## dissociation of adsorbed AlCl3 into adsorbed AlCl2 and Cl on Al/Ir-terminated IrAl(110) with 3.9 preadsorbed Al atoms per nm², A = 1.02 nm²
harmonic transition-state theory on RPBE//rev-vdW-DF2 results
remark: may be too fast, as any rise to the separated fragments isn't counted
log10 of the reaction probability per collision from the gas (300 °C): 0.0

## aqueous cleavage of the Hf-O bond of Hf(OH)3-OY(OH)2(H2O) (a cluster model of doped or mixed HfO2) by acid hydrolysis with H3O⁺, 3 additional explicit water molecules, 1 M etchant, hydrolysis
r²SCAN-D4/SMD//B3LYP-D4 results
remark: this method missed its lab check; the metal has fewer neighbors than in many solids, so may react far more easily than its film; the metal may hold too few waters; ωB97M-V's barriers on metals are below measured ones; forms with a further bridge, which can be much lower, were left out
Gibbs energy barrier at 25 °C (largest rise from the reactants or any minimum reached first): 43.3 kJ/mol
log10 of the Eyring rate per bond in s⁻¹ (25 °C, 1 mol/L of etchant): 5.2

## gaseous Ru(EtCp)Et, name: ethyl(ethylcyclopentadienyl)ruthenium
G0W0@ωB97X-D3(BJ)//ωB97X-D3(BJ) results
remark: not checked against measurements
binding energy of occupied level 7 (counted from the highest, with levels of like energy grouped): 12.3 eV
binding energy of occupied level 8 (counted from the highest, with levels of like energy grouped): 12.9 eV
binding energy of occupied level 9 (counted from the highest, with levels of like energy grouped): 13.1 eV
binding energy of occupied level 10 (counted from the highest, with levels of like energy grouped): 13.3 eV
binding energy of occupied level 11 (counted from the highest, with levels of like energy grouped): 13.8 eV
binding energy of occupied level 12 (counted from the highest, with levels of like energy grouped): 14.5 eV

## monoclinic zirconia [P21/c], carbon on the oxygen site adjacent to strontium on the zirconium site, charge -1, spin 1/2, on the O site with 3 Zr at a mean 2.09 Å, about C1 symmetry, nucleus: O with 3 Zr at 2.07 to 2.10 Å, 2.76 Å from the atom with the most spin
HSE results
isotropic ¹⁷O hyperfine coupling a: -14.4 MHz
axial ¹⁷O hyperfine coupling b (A∥ = a + 2b): -4.50 MHz
net spin on the atom (in its Voronoi cell): 0.030 electrons
net s spin on the atom (in its PAW sphere): 0.002 electrons
net p spin on the atom (in its PAW sphere): 0.021 electrons

## trigonal Te [P3121], interstitial P
r²SCAN+rVV10 with HSE06 band edges results
remark: an unsure finite-size correction; a lower state may be missing; a charge may not be stable; this method missed its lab check on levels
zero phonon line (hole capture at charge 0): 0.36 eV

## zirconium silicate [I41/amd], missing oxygen atom, charge +1, spin 1/2, about Cs symmetry, nucleus: Zr with 8 O at 2.11 to 2.29 Å, 3.66 Å from the atom with the most spin
HSE results
remark: this charge is never the stable one
quadrupole coupling eQVzz/h of ⁹¹Zr: 22.4 MHz
field-gradient asymmetry η: 0.51
net spin on the atom (in its Voronoi cell): 0.010 electrons
net s spin on the atom (in its PAW sphere): 0.003 electrons
net p spin on the atom (in its PAW sphere): 0.001 electrons
net d spin on the atom (in its PAW sphere): 0.006 electrons

## amorphous indium zinc oxide with an atomic In:Zn ratio of 1:2, O atom (of those within 4 Å) whose 1s level changes most at an O vacancy holding one H (charge +1)
HSE06 ΔSCF on r²SCAN geometries results
remark: not checked against measurements; a learned potential made the glass; without the cell's charged background, about 0.2 eV higher per unit of positive charge; some sites include a lasting rearrangement of the glass
core-level O 1s binding-energy shift (relative to its element's mean in the defect-free film, mean over 21 sites): 0.07 eV
core-level O 1s binding-energy shift (relative to its element's mean in the defect-free film, lowest of 21 sites): -0.91 eV
core-level O 1s binding-energy shift (relative to its element's mean in the defect-free film, highest of 21 sites): 0.47 eV
core-level O 1s binding-energy shift (relative to its element's mean in the defect-free film, mean over the 4 sites where it's bonded to 2 In and 1 Zn): -0.14 eV
core-level O 1s binding-energy shift (relative to its element's mean in the defect-free film, mean over the 7 sites where it's bonded to 2 In and 2 Zn): 0.09 eV
core-level O 1s binding-energy shift (relative to its element's mean in the defect-free film, mean over the 5 sites where it's bonded to 1 In and 3 Zn): 0.24 eV

## CH3COH_ads on platinum (111)
optB88-vdW//rev-vdW-DF2 results
remark: the same calculation in rev-vdW-DF2 missed its lab check
formation energy (against CH4(g), H2O(g) and H2(g)): 1.19 eV

## gas-phase conversion of NbI5 to Nb(SiCl3)I4 via silylation by SiHCl3 with release of HI
r²SCAN-D4//ωB97X-D3(BJ) results
remark: not checked against measurements
reaction enthalpy at 298 K: 93.8 kJ/mol

## OH-terminated α-cristobalite SiO2(101) with 4.9 single Si-OH groups per nm², band of the Si-O stretch of OH bonded to Si (mixed with the motion of the slab's own bonds; one mode per cell) at the reacting site after the step O-Hf(OMe)3* + H2S → O-Hf(OMe)2(SH)* + MeOH (earlier: Hf(OMe)4 monomer binds at O-H and loses OMe as MeOH), simulation cell of 1.6 nm²
rev-vdW-DF2 results
remark: such values missed their lab check in r2SCAN+rVV10; the product may have lower forms
harmonic wavenumber: 910 cm-1

## bare (100)-oriented copper surface, Si atom (bonded to N and 3 C) of intact adsorbed SiMe3(NMe2), coverage 0.99 × 10¹⁴ cm⁻²
r²SCAN ΔSCF on r²SCAN+rVV10 geometries results
remark: its lab check passed, but had no case like this; the hole is probably overscreened in this small cell
core-level Si 2p3/2 binding energy (from the Fermi level, calibrated to one measured line): 101.25 eV

## P on Si's site near the interface of SiO2 on Si(001), 2.7 Å into the Si from interface 1
HISS results
remark: one site in one model; includes a wider rearrangement of the stack; the same calculation in HSE06 missed its lab check
transition level above valence band of Si (+1/0): 0.73 eV

## Ga_As defect near the interface between Al2O3 and As-terminated GaAs(001), 3.4 Å into the GaAs from interface 2, the lower As-terminated (001) face of GaAs against Al2O3, at a site bonded to 4 Ga
HSE results
remark: one site in one model
net spin moment (charge state 0): 0.00 μB
length of the Ga atom's shortest bond, to Ga (charge state 0): 2.443 Å
intrinsic atomic orbital (IAO) charge of the Ga atom (charge state 0): -0.12 e

## tungsten trioxide [P21/c], vanadium on the tungsten site
DD-RSH-CAM results
remark: this charge state isn't settled
distance from the V atom to its nearest neighbour, O (charge +3): 1.61 Å
displacement of the V atom from the lattice site (charge +3): 0.74 Å
distance from the V atom to its nearest neighbour, O (charge +2): 1.61 Å
displacement of the V atom from the lattice site (charge +2): 0.57 Å
distance from the V atom to its nearest neighbour, O (charge -1): 1.60 Å
displacement of the V atom from the lattice site (charge -1): 0.25 Å

## amorphous 3:2:1 indium-gallium-zinc oxide, O atom (bonded to 3 In and 1 Ga at 1.90 to 2.36 Å), quenched, defect-free, sample ID 4
r²SCAN results
remark: such values missed their lab check; a learned potential made the glass
quadrupole coupling C_Q of ¹⁷O: -1.99 MHz
field-gradient asymmetry η: 0.74

## bare GaSb(110), etch step *Ga + *SbH2 + HF(g) → *Ga-F + SbH3(g) (HF turning SbH2 into SbH3; once the site has reacted with 2 HF), 1.58 nm² cell
rev-vdW-DF2//r²SCAN+rVV10 results
remark: not checked against measurements; a higher saddle may lie on the way; the reference surface relaxed to a lower form
activation barrier (from the adsorbed state): 0.85 eV
transition-state energy (relative to the separated reactants): 0.38 eV
reverse barrier (from the adsorbed products): 0.13 eV